Calculated properties

Task: estimate the B3PW91 result for CaZnCdSeO$_6$ [R3, no. 146] (keeping the CaZnCdTeO$_6$ lattice) (remark: doubtful: a control may not isolate what it is meant to, or may not be quite as described).
Answer: calculated lowest direct band-gap energy E$_{dir}$ 3.200 eV